Simulation summary

Task: estimate the HSE result for MgCd4SSe4 [R3m].
Answer: calculated band gap 1.78 eV

Q: What does GGA-PBEsol give for the Nb-Fe-Pt-Sn compound Nb2FePtSn2 [I-42d] (remark: doubtful)?
A: The electron effective mass is 0.26 m_e.

Task: estimate the GGA-PBEsol result for AgBC4N4 [P-43m] (-3% uniaxial deformation along [001]).
Answer: energy relative to the unstrained cell 0.386 meV/atom and uniaxial stress, positive in tension -0.225 GPa

Task: estimate the SevenNet-0+D3(BJ) (machine-learned potential) result for InAl6N7 [R3m] (+0.5% uniaxial strain along [0001]).
Answer: volume 11.2 Å³/atom

Q: What does SOGGA give for Ca3Se2Te [P-3m1]?
A: The electron effective mass is 0.35 m_e.

Q: What does B1WC give for the Ba-Mg-In compound BaMgIn2 [Fm-3m]?
A: The volume is 28.7 Å³/atom.

Q: What does B3LYP give for MgLa2ZrO6 (magnesium lanthanum zirconium oxide) [R-3]?
A: The volume is 13.5 Å³/atom.

Task: estimate the r²SCAN result for NaLiSrBr4 (sodium lithium strontium bromide) [Cm] (under 4 GPa pressure).
Answer: volume 26.2 Å³/atom

Task: estimate the DFT-LDA result for the Zr-Ni-Cu-Al compound ZrNiCuAl [F-43m].
Answer: volume 13.8 Å³/atom

Q: What does HSE give for CaMg2S3 (calcium magnesium sulfide) [Immm]?
A: The calculated smallest direct gap is 4.250 eV.

Task: estimate the GGA-PBEsol result for LiRuF6 (lithium ruthenium fluoride) [R-3] (remark: without LO-TO splitting).
Answer: highest zone-center phonon 654 cm-1

Q: What does AM05 give for the Hf-Pt-Ag compound HfPt2Ag [I4/mmm]?
A: The volume is 16.1 Å³/atom.

Task: estimate the rigid-ion Morse (force field) result for BaMgO2 (barium magnesium oxide) [P3_121].
Answer: volume 17.4 Å³/atom

Q: What does HSE06+BSE give for chalcopyrite MgSiN2 [I-42d] (+3% biaxial strain in the (001) plane)?
A: The refractive index at 589 nm with excitons is 2.173.

Q: What does r²SCAN give for Sr2Ag [Pnnm] (at 1 GPa)?
A: The volume is 41.5 Å³/atom.

Task: estimate the r²SCAN result for Sc2AsTe [R-3m].
Answer: lattice constant a 3.982 Å, lattice constant c 20.04 Å, density 5.294 g/cm³ and mean distance to the nearest neighbour 2.777 Å

Task: estimate the MACE-MPA-0 (machine-learned potential) result for the Ti-Nb compound TiNb [Fd-3m].
Answer: volume 17.6 Å³/atom

Q: What does HSE give for TiN [Cmcm] (on the lattice of MoN)?
A: The density of states within about 0.4 eV of the Fermi level is 0.442 states/eV per atom.

Task: estimate the GGA-PBEsol result for Y2Ni2CSi2 [C2/m] (at 1.5 GPa).
Answer: density of states within about 0.2 eV of the Fermi level 0.689 states/eV per atom

Q: What does HSE give for the Rh-Pt-Sn compound RhPt2Sn [P4/mmm] (-2.4% uniaxial deformation along [110])?
A: The lowest optical phonon at the zone centre (negative if imaginary) is 107.0 cm⁻¹.

Q: What does r²SCAN give for Be2Zn2TeSe3 [Pm]?
A: The hole mass (harmonic mean over directions) is 0.357 m_e, the highest zone-centre vibration of the computed cell is 494.2 cm⁻¹ and the energy of mixing from BeZnTe2 and BeZnSe2 in the Pmc21 structure is 34.87 meV/atom.

Q: What does DFT-LDA give for BeMg3Te4 (beryllium magnesium telluride) [Cm]?
A: The calculated smallest direct gap is 2.142 eV.

Task: estimate the r²SCAN result for Cs2RbRhCl6 (cesium rubidium rhodium chloride) [Fm-3m].
Answer: hole mass (harmonic mean over directions) 4.335 m_e

Task: estimate the HSE result for Sc2ZnC [P63/mmc].
Answer: calculated band gap 0.00 eV

Q: What does PET-MAD-S 1.6+D3(BJ) (machine-learned potential) give for Ag2CdGeSe3S [Cm]?
A: The shear modulus (Hill average) is 12.49 GPa, the Young's modulus (Hill average) is 34.64 GPa, the highest zone-centre vibration of the computed cell is 346.2 cm⁻¹, the energy of mixing from Ag2CdGeS4 and Ag2CdGeSe4 in the I-42m structure is 0.714 meV/atom, the Poisson's ratio (Hill average) is 0.386 and the longitudinal speed of sound in a polycrystal is 3.478 km/s.

Task: estimate the DFT-LDA result for Sr2CaAu3Si6 (strontium calcium gold silicide) [C2/m].
Answer: volume 20.3 Å³/atom

Q: What does r²SCAN give for Sc2SnSe2S2 [Cm]?
A: The volume is 25.0 Å³/atom.

Task: estimate the HSE result for Cd2SnPbPAs3 [P1].
Answer: calculated band gap 0.00 eV

Task: estimate the GGA-PBEsol result for CuInAu2Sn2 [R3m].
Answer: density of states within about 0.2 eV of the Fermi level 0.321 states/eV per atom, elastic constant C11 106.3 GPa, elastic constant C12 75.28 GPa, elastic constant C13 70.15 GPa, elastic constant C33 109.8 GPa and elastic constant C44 -15.66 GPa

Q: What does HSE06+D3(BJ) give for AsNS2F6 [C2/m] (under 0.5 GPa pressure)?
A: The calculated smallest direct gap is 3.392 eV.

Q: What does DD-r2SCANH give for GaAl2As2Sb [I-4m2]?
A: The calculated band gap is 1.72 eV.

Task: estimate the r²SCAN result for Hg2ZnSeTe2 [Imm2] (under 6 GPa pressure).
Answer: lattice constant a 4.271 Å, lattice constant b 4.309 Å, lattice constant c 18.24 Å, density 7.923 g/cm³, mean distance to the nearest neighbour 2.585 Å and shortest distance from Se to its first shell of neighbours 2.439 Å